- VPtS2Se2 (C2/m, no. 12), [001] axis strained uniaxially by +3%: r2SCAN+rVV10 total magnetic moment per atom 0.22 μ_B/atom
- Zn2PBr (P3m1, no. 156): PBE+D3(BJ) E_form -0.40 eV per atom
- ordered In0.5Ga0.5S0.25Se0.75 (R3m, no. 160), (0001) biaxial strain, ε = -0.8%: PBE+D3(BJ) volume per atom 25.7 Å^3/atom
- ordered Sn0.1Ge0.2Si0.7 (R3m, no. 160), (0001) biaxial strain, ε = +2.25%: PBE volume per atom 23.2 Å^3/atom
- WMo2VS8 (Pmm2, no. 25), (100) biaxial strain, ε = -0.75%: GFN1-xTB (tight binding) volume per atom 16.6 Å^3/atom
- ordered WSe0.5Te1.5 (P3m1, no. 156), (0001) biaxial strain, ε = -1.6%: GW (G₀W₀@LDA) calculated electronic band gap 0.99 eV
- α-Fe, [001] axis strained uniaxially by +2.4%: PBEsol total magnetic moment per atom 2.11 μ_B/atom [expt.: unstrained Fe (Im-3m): saturation moment per atom 2.2 μB (bulk)]
- NbAlC2 (P4/mmm, no. 123): PBEsol average DOS within approximately ±0.2 eV of the Fermi level 0.237 states/eV per atom, mean Fermi speed 4.827 10⁵ m/s, G_VRH 159.5 GPa, isotropic Young's modulus in the Voigt–Reuss–Hill (VRH) scheme 397.0 GPa, stiffness matrix element C11 496.4 GPa, stiffness matrix element C12 172.5 GPa
- ScSbSeTe2 (Imm2, no. 44): PBEsol average DOS within approximately ±0.2 eV of the Fermi level 0.443 states/eV per atom
- GeSi3C (Cm, no. 8), (001) biaxial strain, ε = +1%: GFN1-xTB (tight binding) calculated electronic band gap 0.00 eV
- high quartz (SiO2), (0001) biaxial strain, ε = -2.4%: r2SCAN+rVV10 strain energy 7.685 meV/atom, average in-plane stress (tensile positive) -3.539 GPa
- B1 InN: r²SCAN ν_H 0.259, polycrystalline longitudinal sound velocity 6.232 km/s, transverse sound velocity v_t of the polycrystalline aggregate 3.553 km/s, θ_D from the mean sound velocity 504.3 K [expt.: InN (wurtzite, P63mc): Debye temperature 660 K (calorimetric, calorimetry)]